Computed values

## a-SiO₂ with a surface fluorine concentration of 4.1 at./nm², etch step (*O)2SiF2 + CF3(g) → (*O)SiF2• + *OCF3 (CF3• breaking the Si-O back bond, from the O side), at a site with one Si that starts bonded to F at 1.56, F at 1.58, O at 1.60 and O at 1.61 Å, whose 1.61 Å bond breaks, 1.45 nm² cell
HSE06-D3(BJ)//r2SCAN+rVV10 with a ωB97M-V cluster correction results
remark: r2SCAN+rVV10 missed its lab check on barriers; a lower path may exist; one patch of a glass that a learned potential made; one site of one small amorphous model; semilocal DFT tends to lower or remove radicals' barriers; the surface is metastable, as it has a lower form
E_act (adsorbed reactants → TS): 2.73 eV
E(TS) − E(separated reactants): 2.52 eV
reverse activation barrier: 0.65 eV
overall activation energy (maximum energy increase from any state to any subsequent state): 2.73 eV